Simulation summary

MgHgCd2Se4 [I-4], 1/1 superlattice / rSCAN / harmonic mean of the directional hole effective masses: 0.269 mₑ
Ca2MgBeSb2H2 [P3m1], 1/1 superlattice / r2SCAN / harmonic mean of the directional hole effective masses: 0.352 mₑ
SrCaGe2O6 [Pmma], 2/2 superlattice / AM05 / harmonic mean of the directional hole effective masses: 0.912 mₑ
ordered Mg0.5Zn0.5S [P3m1], 3/3 superlattice / BLYP+U / harmonic mean of the directional hole effective masses: 0.605 mₑ / Hill shear modulus: 25.84 GPa / modulus of elasticity (Hill average): 67.08 GPa / Poisson's ratio from the Hill-averaged bulk and shear moduli: 0.298 / polycrystalline longitudinal sound velocity: 5.637 km s⁻¹ / aggregate shear-wave velocity V_S: 3.025 km s⁻¹
Sc3InSe6 [R3] / r2SCAN / harmonic mean of the directional hole effective masses: 0.380 mₑ
ordered Ba0.5Sr0.5At2 [P-3m1], 1/1 superlattice / r²SCAN+D3(BJ) / harmonic mean of the directional hole effective masses: 0.628 mₑ
ordered In0.5Ga0.5P [P-421m], 2/2 superlattice / mBJ / harmonic mean of the directional hole effective masses: 0.382 mₑ
GeHfO3 [R3m] / r2SCAN / harmonic mean of the directional hole effective masses: 1.480 mₑ